Calculated properties

* monoclinic Au2CS3 [P2_1/m]: HSE06+D3(BJ) volume 19.7 Å³/atom
* InGaAsSb [R3m]: mBEEF volume 28.9 Å³/atom